With a calculation of effective masses (r²SCAN on HSE06's structure, without spin-orbit coupling), we obtain for Ac1 Ga1 O3 in Cmcm (remark: or more) a maximum eigenvalue of the hole effective-mass tensor of 50 mₑ.
With r2SCAN meta-GGA, we obtain for germanium dioxide in I4₁/amd a maximum eigenvalue of the hole effective-mass tensor of 6.723 mₑ and a separation ΔE between the top valence band and the next lower band at the hole band edge of 0.03 eV.
With r²SCAN+rVV10, we obtain for Bi2 Br1 I1 S2 in Pmm2 a maximum eigenvalue of the hole effective-mass tensor of 1.55 mₑ, a separation ΔE between the top valence band and the next lower band at the hole band edge of 0.32 eV, a smallest vertical gap to the next band up among states near the conduction band edge of 0.00 eV, a minimum energy spacing between the highest and second-highest valence bands near the band edge of 0.12 eV and an average in-plane electron effective mass of 0.15 mₑ.
Calculations on As1 Hg1 I2 Sc1 in P3m1 with r²SCAN+rVV10 yield a maximum eigenvalue of the hole effective-mass tensor of 10.66 mₑ, a separation ΔE between the top valence band and the next lower band at the hole band edge of 0.00 eV, a smallest vertical gap to the next band up among states near the conduction band edge of 1.08 eV and a minimum energy spacing between the highest and second-highest valence bands near the band edge of 0.00 eV.
Calculations on Ba1 Ca2 Sr1 Te4 in P6₃/mmc with r²SCAN+rVV10 yield a maximum eigenvalue of the hole effective-mass tensor of 0.93 mₑ, a separation ΔE between the top valence band and the next lower band at the hole band edge of 0.20 eV, a smallest vertical gap to the next band up among states near the conduction band edge of 0.00 eV and a minimum energy spacing between the highest and second-highest valence bands near the band edge of 0.10 eV.
With r²SCAN+rVV10, we obtain for CsNaSn2O3 in R32 a maximum eigenvalue of the hole effective-mass tensor of 0.66 mₑ, a separation ΔE between the top valence band and the next lower band at the hole band edge of 2.41 eV, a smallest vertical gap to the next band up among states near the conduction band edge of 0.27 eV and a minimum energy spacing between the highest and second-highest valence bands near the band edge of 2.30 eV.
Calculations on I4 In3 Tl1 in Pmm2 with r²SCAN+rVV10 yield a maximum eigenvalue of the hole effective-mass tensor of 1.53 mₑ, a separation ΔE between the top valence band and the next lower band at the hole band edge of 0.33 eV, a smallest vertical gap to the next band up among states near the conduction band edge of 0.54 eV and a minimum energy spacing between the highest and second-highest valence bands near the band edge of 0.29 eV.
With r2SCAN meta-GGA, we obtain for Mn1 Rb1 Sb1 in P4/nmm (remark: or more) a maximum eigenvalue of the hole effective-mass tensor of 50 mₑ.
With r²SCAN+rVV10, we obtain for Cd3TeO6 in P21/c a maximum eigenvalue of the hole effective-mass tensor of 3.06 mₑ, a separation ΔE between the top valence band and the next lower band at the hole band edge of 0.05 eV, a smallest vertical gap to the next band up among states near the conduction band edge of 3.14 eV, a minimum energy spacing between the highest and second-highest valence bands near the band edge of 0.00 eV, an abs(Ec↑ − Ec↓) of 0.00 eV and an energy separation between the VBM and the opposite-spin valence band edge of 0.00 eV.
With r2SCAN meta-GGA, we obtain for LiYS2 in P-3m1 a maximum eigenvalue of the hole effective-mass tensor of 5.54 mₑ, a separation ΔE between the top valence band and the next lower band at the hole band edge of 0.00 eV, a smallest direct gap between the first and second conduction bands near the band edge of 3.04 eV, a minimum energy spacing between the highest and second-highest valence bands near the band edge of 0.00 eV, an abs(Ec↑ − Ec↓) of 0.00 eV and an energy separation between the VBM and the opposite-spin valence band edge of 0.00 eV.
Calculations on SrCdGe2O6 in R3 with r2SCAN meta-GGA yield a maximum eigenvalue of the hole effective-mass tensor of 10.75 mₑ, a separation ΔE between the top valence band and the next lower band at the hole band edge of 0.30 eV, a smallest vertical gap to the next band up among states near the conduction band edge of 3.89 eV and a minimum energy spacing between the highest and second-highest valence bands near the band edge of 0.04 eV.
Calculations on Ba1 S2 Tl2 in R3̄m with r²SCAN+rVV10 yield a maximum eigenvalue of the hole effective-mass tensor of 0.50 mₑ, a separation ΔE between the top valence band and the next lower band at the hole band edge of 1.34 eV, a smallest vertical gap to the next band up among states near the conduction band edge of 0.37 eV, a minimum energy spacing between the highest and second-highest valence bands near the band edge of 1.23 eV and a larger of the average electron and hole effective masses of 0.54 mₑ.
Calculations on Ga1 O3 Sc1 in C2/m with r2SCAN meta-GGA yield a maximum eigenvalue of the hole effective-mass tensor of 10.05 mₑ, a separation ΔE between the top valence band and the next lower band at the hole band edge of 0.28 eV, a smallest vertical gap to the next band up among states near the conduction band edge of 0.47 eV, a minimum energy spacing between the highest and second-highest valence bands near the band edge of 0.22 eV, an abs(Ec↑ − Ec↓) of 0.00 eV and an energy separation between the VBM and the opposite-spin valence band edge of 0.00 eV.
With r2SCAN meta-GGA, we obtain for Ca1 Ge1 N2 in I4̄2d a maximum eigenvalue of the hole effective-mass tensor of 1.98 mₑ, a separation ΔE between the top valence band and the next lower band at the hole band edge of 0.71 eV, a smallest direct gap between the first and second conduction bands near the band edge of 1.14 eV, a minimum energy spacing between the highest and second-highest valence bands near the band edge of 0.61 eV, an abs(Ec↑ − Ec↓) of 0.00 eV and an energy separation between the VBM and the opposite-spin valence band edge of 0.00 eV.
With r²SCAN+rVV10, we obtain for Ba1 Li1 Sb1 in P6₃/mmc a maximum eigenvalue of the hole effective-mass tensor of 0.49 mₑ, a separation ΔE between the top valence band and the next lower band at the hole band edge of 0.02 eV, a smallest vertical gap to the next band up among states near the conduction band edge of 0.37 eV, a minimum energy spacing between the highest and second-highest valence bands near the band edge of 0.00 eV, an abs(Ec↑ − Ec↓) of 0.00 eV and an energy separation between the VBM and the opposite-spin valence band edge of 0.00 eV.
With r²SCAN+rVV10, we obtain for As1 Mn1 Na1 in P4/nmm a maximum eigenvalue of the hole effective-mass tensor of 10.55 mₑ, a separation ΔE between the top valence band and the next lower band at the hole band edge of 0.00 eV, a smallest vertical gap to the next band up among states near the conduction band edge of 0.00 eV and a minimum energy spacing between the highest and second-highest valence bands near the band edge of 0.00 eV.